{"formula": "AgMnTiS4", "sg": "Imma", "case": "+1.5% biaxial strain in the (001) plane", "xc": "DFT (PBEsol)", "magnetization M [μB/atom]": 0.0}
{"formula": "C8H10N2O6", "sg": "P1, no. 1", "xc": "rVV10", "formation energy [eV/atom]": -0.5}
{"formula": "GaAl5P4Sb2", "sg": "Cm", "xc": "r2SCAN meta-GGA", "V/N [A^3/atom]": 23}
{"formula": "CoPt3Si4Y2", "sg": "P-4m2, no. 115", "xc": "HSE12s", "remark": "doubtful", "V/N [A^3/atom]": 17}